wurtzite ZnSe in P63mc, +0.5% uniaxial strain along [11-20] by rMS-RPBEl -> energy relative to the unstrained cell 0.193 meV/atom, uniaxial stress, positive in tension 0.374 GPa
Ru2AlSn in P4/mmm by PET-OMAD-S (machine-learned potential) -> shear modulus (Hill average) 98.96 GPa, Young's modulus (Hill average) 254.6 GPa, highest zone-centre vibration of the computed cell 282.8 cm⁻¹, energy of mixing from RuAl and RuSn in the Pm-3m structure -10.38 meV/atom, Poisson's ratio (Hill average) 0.287, longitudinal speed of sound in a polycrystal 5.806 km/s
SrZrN2 in R-3m, #166, +1.2% biaxial strain in the (0001) plane by HSE06 -> calculated band gap 1.21 eV
LaYRu2Si2 in P4mm, #99 by PBEsol -> resistivity times mean free path, ρλ (in the basal plane) 20.95 10⁻¹⁶ Ω m², resistivity times mean free path, ρλ (along c) 14.10 10⁻¹⁶ Ω m², Poisson's ratio (Hill average) 0.267, longitudinal speed of sound in a polycrystal 4.848 km/s, transverse speed of sound in a polycrystal 2.732 km/s, elastic Debye temperature 334.4 K
PdAu2Zn in I-4m2, #119, on the lattice of NiAu2Zn by PBEsol (remark: without LO-TO splitting) -> highest zone-center phonon 207 cm-1
MAX-phase Mo2GaC, +2% biaxial strain in the (0001) plane, other dimensions held by MACE-MPA-0 (machine-learned potential) -> lowest optical phonon at the zone centre (negative if imaginary) 51.76 cm⁻¹
CdVPd2 in P4/mmm, #123, on the lattice of MgVPd2 by PBEsol -> density of states within about 0.2 eV of the Fermi level 0.748 states/eV per atom, mean Fermi velocity 3.907 10⁵ m/s, Drude plasma energy (mean over directions) 5.166 eV, Drude plasma energy (in the basal plane) 5.021 eV, Drude plasma energy (along c) 5.443 eV, resistivity times mean free path, ρλ (mean over directions) 9.261 10⁻¹⁶ Ω m²
VSCl in C2/m, #12 by r²SCAN+D3(BJ) (remark: doubtful) -> lowest optical phonon at the zone centre (negative if imaginary) 137.0 cm⁻¹
CoGe2 in Pnnm by PET-OMat-S (machine-learned potential) -> formation energy -0.07 eV/atom
Ag8Al in I4/mmm, #139, -1.5% biaxial strain in the (110) plane by r2SCAN -> lattice constant a 8.670 Å, lattice constant c 4.041 Å, density 9.735 g/cm³, mean distance to the nearest neighbour 2.831 Å, shortest distance from Al to its first shell of neighbours 2.816 Å, longest distance from Al to its first shell of neighbours 2.879 Å
beta-cristobalite-type GeO2 in I-42d, #122, +1% biaxial strain in the (001) plane by HSE06 -> calculated band gap 5.73 eV [experimental value: unstrained GeO2 (rutile, P42/mnm): band gap 4.68 eV]
TaCo2B2 in I4/mmm, #139, -2.25% biaxial strain in the (110) plane, other dimensions held by r2SCAN (remark: without LO-TO splitting) -> highest zone-center phonon 751 cm-1
LiIn5 in P4/mmm, #123 by HSE06 (remark: doubtful: it relaxed to a cell whose proportions differ from the given one's by over 8%) -> calculated band gap 0.00 eV
Pb2Cd3STe4 in R3m, #160 by PBEsol -> electron effective mass 0.18 m_e
CdSiPSb in I2_12_12_1, #24 by HSE06 -> calculated band gap 1.10 eV
CsLiGeF6 in P312, #149, +1.5% biaxial strain in the (0001) plane by PBEsol -> lowest optical phonon at the zone centre (negative if imaginary) 47.84 cm⁻¹